According to LDA, a neutral interstitial lithium atom in NbSi4C5 [P3m1] (supercell size: 70 atoms, reference: pure elements) (remark: doubtful: it includes the strain energy of another functional's geometry) has an energy of formation of 0.23 eV.
According to HSE06, Ti3Pt2PdZnIn2 [Amm2] has an electronic density of states near the Fermi level (within about 0.4 eV) of 0.506 states/eV per atom.